Co₃Si [P6₃/mmc, no. 194]
functional: DFT-LDA
density of electronic states g(E) within roughly 0.4 eV on either side of the Fermi level: 1.404 states/eV per atom

Ti3Pd5 [P4/mmm], Ni substituting for Ti (next to 9 Pd and 5 Ti), 1 in 12
functional: HSE06 hybrid DFT
density of electronic states g(E) within roughly 0.4 eV on either side of the Fermi level: 0.452 states/eV per atom

ScPtGa [P-62m, no. 189]
functional: HSE06 hybrid DFT
density of electronic states g(E) within roughly 0.4 eV on either side of the Fermi level: 0.464 states/eV per atom
G_Hill: 52.90 GPa
Young's modulus (Voigt–Reuss–Hill average): 140.4 GPa
elastic stiffness constant C11: 228.6 GPa
elastic stiffness constant C12: 103.3 GPa
elastic stiffness constant C13: 108.7 GPa

Ag₄Cu₃Al [P3m1, no. 156]
functional: GGA-PBEsol
density of electronic states g(E) within roughly 0.4 eV on either side of the Fermi level: 0.283 states/eV per atom

MgIn₅Se₈ [I-4m2, no. 119], neutral Cᵢ center, 28-atom cell
functional: DFT-LDA
density of electronic states g(E) within roughly 0.4 eV on either side of the Fermi level: 0.121 states/eV per atom

Pd₁₂In₃Sb [P4/mmm, no. 123], neutral Hᵢ center, 32-atom cell
functional: rev-vdW-DF2
density of electronic states g(E) within roughly 0.4 eV on either side of the Fermi level: 0.590 states/eV per atom

Ca₃Ga₂Ge₄ [C2/m, no. 12], As_Ge center (next to 1 Ga and 2 Ge), 1 in 12
functional: optPBE-vdW
density of electronic states g(E) within roughly 0.4 eV on either side of the Fermi level: 0.262 states/eV per atom

Sr₂Au₃Sn₄Ge [P-4m2, no. 115], neutral Snᵢ center, 30-atom cell
functional: TASK
density of electronic states g(E) within roughly 0.4 eV on either side of the Fermi level: 0.304 states/eV per atom